| compound | space group | case | functional | remark | result |
|---|---|---|---|---|---|
| SnF$_{4}$(001) | - | reaction Sn* + F* + NH3(g) → Sn(NH2)* + HF(g) at a top Sn atom (originally bonded to 6 F), in-plane supercell area: 1.65 nm2 | ωB97M-V//r²SCAN+rVV10 | not checked against measurements | reaction energy of the ligand uptake step 0.02 eV |
| rutile (titanium dioxide) | - | substitutional iridium impurity at the titanium site ($\mathrm{Ir_{Ti}}$), total magnetization (μB): 2 for q = +1, 1 for q = 0 | DD-r²SCAN | depends on the cell's size; the host also self-traps holes; such barriers missed their lab check, and real ones can be far lower | classical barrier for hole capture at charge state 0 (configuration-coordinate diagram) 0.30 eV; Marcus barrier for hole capture in charge state 0 0.30 eV |
| zinc oxide | - | substitutional ruthenium impurity at the zinc site ($\mathrm{Ru_{Zn}}$), net magnetization 0 μB (q = +2), 1 μB (q = +1), metastable geometry for q = +1 | DD-r²SCAN + one-dimensional multiphonon theory with HSE06 coupling | a lower electronic state was found; the carrier changes its orbital on the way; from an extrapolated curve; other routes probably dominate; such values missed their lab check badly, and real capture can be far faster | direct multiphonon-emission cross section for conduction-band electron capture at 300 K, q = +2 8.9e-15 cm² |
| amorphous multicomponent oxide with In, Ga and Zn cations in a mole ratio of 5:1:6 | - | In atom (bonded to 5 O at 2.07 to 2.29 Å), non-defective cell, melt-quench realization 5 | HSE06 on r²SCAN geometries | such values missed their lab check, which had only other elements; a learned potential made the glass | ¹¹⁵In NQCC (C_Q) -258 MHz |
| reaction Hf(CH3O)(MeCp)2(NH3)* → Hf(CH3O)(MeCp)2(NH2)* + H* on Hf/N-terminated HfN(100) | - | - | r²SCAN+rVV10//rev-vdW-DF2 | the same calculation in rev-vdW-DF2 missed its lab check | reaction barrier measured from the adsorbed reactant 0.47 eV |
| loss of one H atom from adsorbed HCHO to the Rh(111) surface, leaving HCO* and H*, at a CO precoverage of 9.9 per nm² | - | periodic surface cell of 1.01 square nanometres | r²SCAN+rVV10//rev-vdW-DF2 | not checked against measurements; the slab's lower magnetic state isn't used | ΔE$_{rxn}$ (species adsorbed separately) -0.37 eV |
| amorphous In-Ga-Zn oxide (In:Ga:Zn = 2:3:1) | - | O atom (neighbours Ga at 1.82 Å (which has 4 O), In at 2.13 Å (5 O), In at 2.15 Å (6 O); 3.06 Å from the defect) at interstitial H (charge -1; as H on metal; nearest metals In at 1.9 Å, In at 2.0 Å, Ga at 2.7 Å, In at 3.1 Å and Zn at 3.2 Å) | LAK ΔSCF on r²SCAN geometries | not checked against measurements; a learned potential made the glass; usually not the lowest form at this charge; includes a lasting rearrangement of the glass; without the cell's charged background, about 0.2 eV higher per unit of positive charge | O 1s XPS binding energy shift vs. the mean over O atoms in the defect-free film -0.26 eV |
| polar orthorhombic hafnia | Pca2$_{1}$ | tantalum–hydrogen complex ($\mathrm{Ta_{Hf}}$–$\mathrm{H_{i}}$), charge -3, spin 1/2, about C1 symmetry, nucleus: O with 3 Hf at 2.04 to 2.61 Å and 1 Ta at 2.11 Å, 2.11 Å from the atom with the most spin | hybrid DFT (HSE06) | the electron may be partly the host's own | smallest-magnitude principal value of the ¹⁷O hyperfine tensor 3.36 MHz; ¹⁷O principal hyperfine coupling constant (middle by magnitude) 5.47 MHz; largest-magnitude principal value of the ¹⁷O hyperfine tensor -9.81 MHz; core spin-polarisation contribution to A$_{iso}$(¹⁷O) 2.50 MHz |
| HZO | Pc | substitutional iron impurity at the hafnium site ($\mathrm{Fe_{Hf}}$), total magnetization (μB): 5 for q = -1, 4 for q = -2 | DD-r²SCAN | from an extrapolated curve; such barriers missed their lab check, and real ones can be far lower | electron capture barrier E$_{b}$ (classical, CCD, initial charge state q = -1) 0.57 eV |
| polar orthorhombic Hf$_{0.25}$Zr$_{0.75}$O$_{2}$ (space group 29) with cation-site Sr at 3.12% and compensating O vacancies on 1.56% of the O sublattice | - | unstressed, disorder represented by a single Zr$_{24}$Hf$_{7}$SrO$_{63}$ quasirandom cell | HSE06 on r²SCAN+rVV10 geometries | not checked against measurements | calculated E$_{g}$ (counting any defect levels) 5.09 eV |
| bixbyite indium(III) oxide | - | molybdenum–fluorine complex ($\mathrm{Mo_{In}}$–$\mathrm{F_{i}}$), charge 0, spin 1, on the In site with 6 O at a mean 2.19 Å, about C1 symmetry, nucleus: F with 1 Mo at 2.07 Å, 2 In at 2.23 to 2.31 Å and 2 O at 2.33 to 2.37 Å, part of the defect, 2.07 Å from the atom with the most spin | PBEsol on HSE06 geometries | in a test radical the isotropic part was over 25% off the all-electron value | isotropic ¹⁹F hyperfine coupling constant 7.01 MHz; anisotropic ¹⁹F hyperfine constant b (A∥ = a + 2b) 13.4 MHz |
| zircon (ZrSiO$_{4}$) | - | lanthanum–phosphorus complex ($\mathrm{La_{Zr}}$–$\mathrm{P_{Si}}$), orthorhombic C_2v center, charge q = 0 | DFT (r2SCAN) | - | ⟨d(P–O)⟩ over 4 O neighbors of the defect P 1.533 Å; net μ$_{spin}$ 0 μ_B |
| antipolar orthorhombic Pbca HfO$_{2}$ with cation fractions of 12.5% scandium and 6.25% tungsten | - | unstressed, disorder represented by a single Hf$_{26}$Sc$_{4}$W$_{2}$O$_{64}$ quasirandom cell | DFT (LDA) | not checked against measurements | calculated E$_{g}$ (counting any defect levels) 2.25 eV |
| the aqueous oxidation of the Ge-Si bond of GeH(OH)2-SiH3 (a cluster model of SiGe) by H2O2 with HF | - | 3 further explicit waters, etchant at 1 mol/L, its parts already together, multistep oxidation | ωB97M-V/C-PCM//B3LYP-D4 | this method missed its lab check | Gibbs energy of the fourth intermediate relative to the separated reactants (with the bond broken and nothing in its place, 25 °C) -3.2 kJ/mol; Gibbs energy of the fifth transition state relative to the separated reactants (Ge-O forms, O-O breaks and 3 H transfers, 25 °C) 60.7 kJ/mol; free energy of the product complex with respect to the isolated reactants at 25 °C -444.8 kJ mol⁻¹ |
| copper | Fm-3m | foreign Pd atom on the (100) crystal face, Pd atom adsorbed at the step, Pd–Pd spacing 7.6 Å along it, steps running along [011] between 11.4 Å terraces on non-reconstructed vicinal (9 -1 1) | DFT (PBEsol) | - | height h above the ideal (unrelaxed) step edge -0.03 Å; lateral distance from the unrelaxed step edge (positive towards the lower terrace) 2.48 Å; closest Pd-Cu contact 2.48 Å |
| bare (10-10) face of GaN | - | C atom (bonded to 3 H and In; C-In 2.24 Å; one of 2 alike) of intact adsorbed InMe3, adsorbed at an areal density of 1.01/nm² | r²SCAN+rVV10 | at best metastable, as a reacted form is lower | d$_{min}$(C–H) 1.09 Å; largest bond length d(C–H) 1.10 Å; vertical offset Δz from the highest non-H atom of the pre-adsorption surface 2.2 Å |
| hydroxylated α-cristobalite SiO$_{2}$(101) (single silanols, 4.9 OH/nm²) | - | loss peak (mostly the O-H stretch of weakly hydrogen-bonded OH bonded to Si) in the infrared difference spectrum (after less before, reacting groups only, field normal to the surface, 20 cm-1 line width) of the step Ge-O-H* + HfCl4 → Ge-O-HfCl3* + HCl (earlier: GeCl4 binds at O-H and loses Cl as HCl, then H2O replaces the grafted group's Cl with OH, releasing HCl (three times)), slab model with a cell area of 1.6 nm² | r²SCAN+rVV10 | not checked against measurements; the product may have lower forms | integrated IR intensity of a single line as high as the loss peak, per cell 19 km/mol |
| B1 lead(II) sulfide | - | substitutional lanthanum impurity at the lead site ($\mathrm{La_{Pb}}$), atoms exchanged with reservoirs of the pure elements | r²SCAN+rVV10 with HSE06 band edges | not checked against measurements | defect formation energy E^f for a mid-gap Fermi level -4.41 eV; most stable charge state with the Fermi level at midgap 1 e |
| β-silicon nitride | P6$_{3}$/m | substitutional iridium impurity at the silicon site ($\mathrm{Ir_{Si}}$), charge -1, spin 1, about Cs symmetry, nucleus: N with 2 Si at 1.66 to 1.67 Å and 1 Ir at 1.94 Å, 1.94 Å from the atom with the most spin | r²SCAN on HSE06 geometries | the ground state is unsure | C$_{Q}$(¹⁴N) -1.58 MHz; spin density integrated over the atom's Voronoi cell 0.216 electrons |
| amorphous SnO2 | - | one H2 molecule | transition-state theory on r²SCAN+rVV10 | not checked against measurements; a learned potential made the glass; for the intact gas, which may also react with the glass; uncertain by an order of magnitude or more; a real film may be far more permeable; in some cells a lower path may be missing | log₁₀[P/(mol m⁻¹ s⁻¹ Pa⁻¹)] for the dilute gas at 25 °C, 5-cell median -49.3; log₁₀[P/(mol m⁻¹ s⁻¹ Pa⁻¹)] for the dilute gas at 200 °C, 5-cell median -36.2; log₁₀[P/(mol m⁻¹ s⁻¹ Pa⁻¹)] for the dilute gas at 400 °C, 5-cell median -29.6 |
| the aqueous cleavage of the Ge-Si bond of GeH2(SiH3)-SiH3 (a cluster model of SiGe) by HF2⁻ | - | 6 further explicit waters, etchant at 1 mol/L, direct path with no adduct | PBE0-D3(BJ)/SMD//B3LYP-D4 | this method missed its lab check | Gibbs free energy of the reactant complex relative to the separated reactants at 25 °C 27.7 kJ mol⁻¹; Gibbs energy of the transition state relative to the separated reactants (Si-F forms, Ge-F forms, Ge-Si breaks and H transfer, 25 °C) 166.0 kJ/mol; free energy of the product complex with respect to the isolated reactants at 25 °C 45.6 kJ mol⁻¹ |
| aqueous complexation reaction [Pt(C$_{3}$H$_{4}$N$_{2}$)(H$_{2}$O)$_{3}$]2+ + C$_{3}$H$_{4}$N$_{2}$ = [Pt(C$_{3}$H$_{4}$N$_{2}$)$_{2}$(H$_{2}$O)$_{2}$]2+ + H$_{2}$O | - | ligand, in any protonation state: imidazole | ωB97M-V/SMD//B3LYP-D4 with 12 explicit outer waters plus a DLPNO-CCSD(T) correction found without them | the same calculation in ωB97M-V/SMD missed its lab check; the method's mean absolute error on like measurements is 2.3 log units | common logarithm of the equilibrium binding constant at 25 °C 15.1 |
| amorphous multicomponent oxide with In, Ga and Zn cations in a mole ratio of 2:1:3 | - | Ga atom (neighbours O at 1.84, 1.87 and 1.88 Å; H at 1.55 Å; nearest metal Zn at 3.04 Å; 1.55 Å from the defect) at interstitial H (charge -1; as H on metal; nearest metals Ga at 1.6 Å, Zn at 1.9 Å, Zn at 3.1 Å, In at 3.2 Å and In at 3.3 Å) | DFT (r2SCAN) | such values missed their lab check; a learned potential made the glass; usually not the lowest form at this charge; includes a lasting rearrangement of the glass | C_Q (e²qQ/h) of ⁷¹Ga -16.5 MHz; asymmetry η$_{Q}$ of the quadrupole coupling tensor 0.13 |
| Mn impurity at the coincidence-matched Mo(110)/bilayer-graphene heterointerface | - | one solute per 1.12 nm² of interface, 16:22 surface-cell match, rotation angle 6.2°, graphene under -0.1% and -2.6% in-plane strain | RPBE+D4 | not checked against measurements; an idealized interface, with no sites tried inside the graphene; its dispersion energy is unsure; its electronic state is unsure | min E$_{seg}$ vs. substitutional solute in bulk Mo (E$_{seg}$ < 0: segregation favored) -0.41 eV |